{"compound": "Si9C", "space_group": "R3m", "system": "(11-20) surface, 3.7 Å film", "method": "PET-MAD-S 1.6 (machine-learned potential)", "surface formation energy [J m-2]": 1.0}
{"compound": "NbTiZrN₃", "space_group": "Imm2", "system": "(0 1 0)-oriented surface, 8.9 Å film", "method": "PET-OMAD-S (machine-learned potential)", "surface formation energy [J m-2]": 1.2}
{"compound": "Cd2SeTe", "space_group": "P3m1", "system": "(11-20) surface, 8.9 Å film", "method": "PBE", "surface formation energy [J m-2]": 0.2}
{"compound": "Mo₂W₂Nb", "space_group": "C2/m", "system": "(1 0 0)-oriented surface, 19.6 Å film", "method": "MACE-MPA-0 (machine-learned potential)", "surface formation energy [J m-2]": 3.7}
{"compound": "zinc silicon nitride (ZnSiN₂)", "space_group": "P3m1", "system": "(112̄0)-oriented surface, 6.1 Å film", "method": "revPBE+D3(BJ)", "remark": "doubtful: it includes the strain energy of another functional's geometry", "surface formation energy [J m-2]": 1.6}
{"compound": "Cu3Al", "space_group": "P21/m", "system": "(010) surface, 4.0 Å film", "method": "PBEsol", "surface formation energy [J m-2]": 1.8}
{"compound": "Si₃C", "space_group": "R3m", "system": "(112̄0)-oriented surface, 6.6 Å film", "method": "MEAM (force field)", "surface formation energy [J m-2]": 2.0}
{"compound": "HgGaAlO4", "space_group": "R3m", "system": "(11-20) surface, 4.7 Å film", "method": "PBEsol", "surface formation energy [J m-2]": 0.4}
{"compound": "orthorhombic nickel germanide", "space_group": "Pnma", "system": "(0 0 1)-oriented surface, 11.5 Å film", "method": "r2SCAN", "surface formation energy [J m-2]": 1.6}
{"compound": "wurtzite MgO", "space_group": "P63mc", "system": "(11-20) surface, 16.5 Å film", "method": "r2SCAN", "surface formation energy [J m-2]": 1.6, "measured": "MgO (Fm-3m): mean surface energy 1.04 J/m² (powder, smoke particles, heat of solution)"}
{"compound": "CuPtCo", "space_group": "P3m1", "system": "(112̄0)-oriented surface, 6.6 Å film", "method": "PBEsol", "surface formation energy [J m-2]": 2.2}
{"compound": "alpha-cristobalite SiO2", "space_group": "P41212", "system": "(001) surface, 7.1 Å film", "method": "TPSS", "remark": "doubtful: it includes the strain energy of another functional's geometry", "surface formation energy [J m-2]": 2.1, "measured": "SiO2 (phase not stated): mean surface energy 0.287 J/m²"}
{"compound": "ZnMn", "space_group": "Pm3̄m", "system": "(1 1 0)-oriented surface, 4.2 Å film", "method": "LDA", "remark": "not the ground state", "surface formation energy [J m-2]": 2.5}
{"compound": "E-phase NiTiSi", "system": "(0 0 1)-oriented surface, 3.5 Å film", "method": "r2SCAN", "surface formation energy [J m-2]": 2.5}
{"compound": "RhTi", "space_group": "R3̄m", "system": "(112̄0)-oriented surface, 7.3 Å film", "method": "vdW-DF-cx", "remark": "doubtful: it includes the strain energy of another functional's geometry", "surface formation energy [J m-2]": 2.2}
{"compound": "Pb₄SSe₃", "space_group": "P4/mmm", "system": "(1 1 0)-oriented surface, 9.1 Å film", "method": "r2SCAN+rVV10", "remark": "doubtful: it includes the strain energy of another functional's geometry", "surface formation energy [J m-2]": 0.4}
{"compound": "Cd5S3SeTe", "space_group": "R3m", "system": "(11-20) surface, 6.4 Å film", "method": "r2SCAN", "surface formation energy [J m-2]": 0.4}
{"compound": "NbW", "space_group": "Cmmm", "system": "(010) surface, 9.0 Å film", "method": "PET-MAD-S 1.6 (machine-learned potential)", "surface formation energy [J m-2]": 2.8}
{"compound": "CdMgTe₂", "space_group": "P3m1", "system": "(112̄0)-oriented surface, 6.9 Å film", "method": "LDA", "remark": "doubtful: it includes the strain energy of another functional's geometry", "surface formation energy [J m-2]": 0.4}
{"compound": "barium carbonate (BaCO₃)", "space_group": "Pnma", "system": "(0 0 1)-oriented surface, 4.4 Å film", "method": "LDA", "surface formation energy [J m-2]": 0.6}
{"compound": "ferrite (iron)", "system": "(0 0 1)-oriented surface, 8.5 Å film", "method": "MEAM (force field)", "surface formation energy [J m-2]": 2.5, "measured": "Fe (Im-3m): mean surface energy 2.1 J/m² (generally measured just below the melting point)"}
{"compound": "zirconium titanate (ZrTiO₄)", "space_group": "I4̄m2", "system": "(1 0 0)-oriented surface, 7.8 Å film", "method": "CHGNet 0.3.0 (machine-learned potential)", "surface formation energy [J m-2]": 0.5}
{"compound": "wurtzite beryllium telluride", "system": "(112̄0)-oriented surface, 4.0 Å film", "method": "SevenNet-0 (machine-learned potential)", "surface formation energy [J m-2]": 0.4}
{"compound": "CuScP₂", "space_group": "P4/nmm", "system": "(1 0 0)-oriented surface, 3.6 Å film", "method": "PBE", "surface formation energy [J m-2]": 1.1}
{"compound": "B2 cesium iodide", "system": "(1 1 0)-oriented surface, 9.6 Å film", "method": "PET-OMAD-S (machine-learned potential)", "surface formation energy [J m-2]": 0.1}
{"compound": "AlGaP₂", "space_group": "R3m", "system": "(112̄0)-oriented surface, 7.8 Å film", "method": "PET-OMat-S (machine-learned potential)", "surface formation energy [J m-2]": 0.8}
{"compound": "Zn5S2Se3", "space_group": "I-4m2", "system": "(100) surface, 8.0 Å film", "method": "PET-OMAD-S (machine-learned potential)", "surface formation energy [J m-2]": 0.4}
{"compound": "Ga3AsBi2", "space_group": "Imm2", "system": "(010) surface, 6.5 Å film", "method": "PBE+D4", "remark": "doubtful: it includes the strain energy of another functional's geometry", "surface formation energy [J m-2]": 0.6}
{"compound": "NiFeB₂", "space_group": "P2₁/m", "system": "(0 1 0)-oriented surface, 9.1 Å film", "method": "LDA", "remark": "doubtful: it includes the strain energy of another functional's geometry", "surface formation energy [J m-2]": 3.6}
{"compound": "rock-salt nickel hydride", "system": "(0 0 1)-oriented surface, 7.4 Å film", "method": "PBE", "surface formation energy [J m-2]": 1.2}
{"compound": "Re", "space_group": "P63/mmc", "system": "(0001) surface, 15.7 Å film", "method": "WC", "surface formation energy [J m-2]": 3.0}
{"compound": "β-yttrium disilicate", "space_group": "C2/m", "system": "(1 1 0)-oriented surface, 10.8 Å film", "method": "r2SCAN", "surface formation energy [J m-2]": 1.1}